DFT results

Ca2BiAs (P4/mmm), (110) surface, 12.5 Å film
functional: HSEsol
density of states within about 0.2 eV of the Fermi energy: 0.379 states/eV per atom

CoCrP2 (P21/m), (001) surface, 11.6 Å film
functional: N12
density of states within about 0.2 eV of the Fermi energy: 0.864 states/eV per atom

ScPt5Zn4 (P4/mmm)
functional: HSE06
density of states within about 0.2 eV of the Fermi energy: 0.243 states/eV per atom

monoclinic Ni$_6$PdCo$_3$(010) (P2$_1$/m), slab thickness = 7.0 Å
functional: HSE06
density of states within about 0.2 eV of the Fermi energy: 0.196 states/eV per atom
spin polarisation near the Fermi level: 12.41 %
maximum site-projected spin moment: 2.310 Bohr magnetons

tetragonal CrGdO$_4$(110) (I4$_1$/amd), slab thickness = 7.6 Å
functional: r2SCAN
remark: doubtful: the average over energy may be far from the value at the Fermi level itself, and can even change the other way
density of states within about 0.2 eV of the Fermi energy: 0.338 states/eV per atom

cubic PtMn$_3$(111) (Pm$\bar{3}$m), slab thickness = 4.1 Å
functional: r2SCAN
density of states within about 0.2 eV of the Fermi energy: 1.336 states/eV per atom
spin polarisation near the Fermi level: 44.44 %
maximum site-projected spin moment: 2.704 Bohr magnetons

Ag$_2$RhMg$_3$, film with its surfaces parallel to the (101) planes, approximately 9 Å thick, indexed in the ordered unit cell, with Au on the outermost Ag sites
functional: MGGAC
density of states within about 0.2 eV of the Fermi energy: 0.348 states/eV per atom

tetragonal ZnBa$_2$(110) (I4/mmm), slab thickness = 5.7 Å
functional: LDA
density of states within about 0.2 eV of the Fermi energy: 1.119 states/eV per atom

tetragonal ordered Hf$_{0.25}$Zr$_{0.75}$N(110) (P4/mmm), slab thickness = 9.1 Å
functional: HSE06
density of states within about 0.2 eV of the Fermi energy: 0.354 states/eV per atom

tetragonal NiYLa$_2$(110) (P4mm), slab thickness = 9.8 Å
functional: HSE06
remark: doubtful
density of states within about 0.2 eV of the Fermi energy: 0.837 states/eV per atom

Sc6ZnBi2 (P-62m), (10-10) surface, 20.2 Å film
functional: BEEF-vdW
density of states within about 0.2 eV of the Fermi energy: 1.557 states/eV per atom

tetragonal Ga$_2$AuPd$_2$(100) (P4/mbm), slab thickness = 7.1 Å
functional: PBEsol
remark: doubtful
density of states within about 0.2 eV of the Fermi energy: 0.487 states/eV per atom

tetragonal CuMoTi$_6$(100) (I4/mmm), slab thickness = 10.7 Å
functional: r2SCAN
density of states within about 0.2 eV of the Fermi energy: 1.115 states/eV per atom

rhombohedral AuMgBa$_2$(11$\bar{2}$0) (R3m), slab thickness = 19.0 Å
functional: HSE06
density of states within about 0.2 eV of the Fermi energy: 0.758 states/eV per atom

orthorhombic Pd$_3$Pt$_4$(100) (Immm), slab thickness = 5.5 Å
functional: LDA
density of states within about 0.2 eV of the Fermi energy: 2.184 states/eV per atom

Mg2Y3Au2AgIn (Amm2)
functional: optPBE-vdW
density of states within about 0.2 eV of the Fermi energy: 0.728 states/eV per atom

orthorhombic Cu$_2$La$_2$O$_5$(010) (Pbam), slab thickness = 15.6 Å
functional: r²SCAN+D3(BJ)
density of states within about 0.2 eV of the Fermi energy: 0.299 states/eV per atom

cubic Zn$_2$AgZr(110) (Fm$\bar{3}$m), slab thickness = 6.8 Å
functional: PBEsol
density of states within about 0.2 eV of the Fermi energy: 0.639 states/eV per atom

BaRh2Zn2 (I4/mmm), (100) surface, 11.2 Å film
functional: r²SCAN+SOC
remark: doubtful
density of states within about 0.2 eV of the Fermi energy: 0.605 states/eV per atom

hexagonal Ag$_3$Mg(0001) (P6$_3$/mmc), slab thickness = 7.1 Å
functional: r2SCAN
density of states within about 0.2 eV of the Fermi energy: 0.391 states/eV per atom

tetragonal SnRh$_2$Y (I4/mmm)
functional: PBEsol
density of states within about 0.2 eV of the Fermi energy: 0.380 states/eV per atom
Fermi-surface average of v$_F$: 5.578 10⁵ m/s
modulus of rigidity (Hill average): 55.70 GPa
Young's modulus (Voigt–Reuss–Hill average): 149.1 GPa
elastic stiffness constant C$_{11}$: 208.6 GPa
elastic stiffness constant C$_{12}$: 115.2 GPa

SnTe (P63/mmc)
functional: mBEEF
density of states within about 0.2 eV of the Fermi energy: 0.184 states/eV per atom
Fermi-surface average of v$_F$: 6.566 10⁵ m/s

hexagonal Mo$_2$NbTiN$_4$(11$\bar{2}$0) (P$\bar{6}$m2), slab thickness = 5.7 Å
functional: r2SCAN
density of states within about 0.2 eV of the Fermi energy: 0.598 states/eV per atom

cubic RhRuHf$_2$ (Fm$\bar{3}$m)
functional: LDA
density of states within about 0.2 eV of the Fermi energy: 0.757 states/eV per atom
Fermi-surface average of v$_F$: 3.996 10⁵ m/s

tetragonal Y$_8$Ca(110) (I4/mmm), slab thickness = 15.0 Å
functional: PBEsol
density of states within about 0.2 eV of the Fermi energy: 1.993 states/eV per atom

FrCuAs (C2/m), (010) surface, 4.1 Å film
functional: r²SCAN+D3(BJ)-ATM+SOC
density of states within about 0.2 eV of the Fermi energy: 1.155 states/eV per atom

SrAgCu2 (R3m), (11-20) surface, 6.4 Å film
functional: PBEsol
density of states within about 0.2 eV of the Fermi energy: 0.398 states/eV per atom

hexagonal ordered Ba$_{0.5}$Sr$_{0.5}$Au$_2$ (P6/mmm)
functional: r2SCAN
density of states within about 0.2 eV of the Fermi energy: 0.303 states/eV per atom

monoclinic Sn$_2$Ni$_2$Sr$_2$N (C2/m)
functional: PBEsol
density of states within about 0.2 eV of the Fermi energy: 0.519 states/eV per atom
modulus of rigidity (Hill average): 27.41 GPa
Young's modulus (Voigt–Reuss–Hill average): 70.80 GPa
isotropic Poisson ratio (VRH): 0.292
aggregate compressional wave velocity V$_P$: 3.872 km/s
S-wave velocity of the polycrystalline material: 2.100 km/s

orthorhombic Cu$_3$Ag$_2$Pt(110) (Pmmm), slab thickness = 6.6 Å
functional: rMS-RPBEl
density of states within about 0.2 eV of the Fermi energy: 0.347 states/eV per atom

trigonal Al$_2$Cu$_3$NiHf$_2$(11$\bar{2}$0) (P3m1), slab thickness = 10.4 Å
functional: vdW-DF
density of states within about 0.2 eV of the Fermi energy: 0.603 states/eV per atom

tetragonal AgMg$_3$Sr$_4$(110) (P4/mmm), slab thickness = 11.4 Å
functional: HISS
remark: doubtful
density of states within about 0.2 eV of the Fermi energy: 0.813 states/eV per atom